Computed values

| formula | symmetry | system | method | remark | magnetic moment [μB/atom] |
|---|---|---|---|---|---|
| monoclinic Mn2IrPt (001) surface | No. 12 | film 4.3 angstroms in thickness | LDA | not the ground state | 1.73 |
| Fe2CoO3 | - | (001) slab, ~13 Å thick, outermost Fe replaced by Sn | GGA-PBEsol | - | 1.17 |